Calculated properties

At the PBE level, Se_P (next to 6 Al) in hexagonal Al2ScP3 [P-6m2] (1 in 12) shows a substitution energy E_sub of -0.62 eV.
According to LDA, Cl_N (next to 4 Hf and 2 Zr) in orthorhombic ZrHfN2 [Pmma] (1 in 16) (remark: doubtful: it includes the strain energy of another functional's geometry) has a substitution energy E_sub of 4.26 eV.
At the WC level, Te_As (site 3 of 3) in monoclinic In6PAs5 [P2] (1 in 10) (remark: doubtful: it includes the strain energy of another functional's geometry) shows a substitution energy E_sub of 0.35 eV.
At the PBE level, As_S (3-fold site) in a sheet of Bi4S3Te3 (1 in 6) shows a substitution energy E_sub of 1.39 eV.
At the SevenNet-l3i5 (machine-learned potential) level, Mg_Ca in novgorodovaite (CaCH2O3Cl) (1 in 4) shows a substitution energy E_sub of 2.06 eV.
At the PBEsol level, Sn_In in rhombohedral MgGaInO4 [R3m] (1 in 4) shows a substitution energy E_sub of 0.75 eV.
At the optB88-vdW level, Br_S (site 4 of 4) in 6R-TaS2 (1 in 16) (remark: doubtful: it includes the strain energy of another functional's geometry) shows a substitution energy E_sub of -0.04 eV.
According to SevenNet-0 (machine-learned potential), O_N (site 2 of 3) in monoclinic Hf3CN2 [P2/m] (1 in 8) has a substitution energy E_sub of -1.12 eV.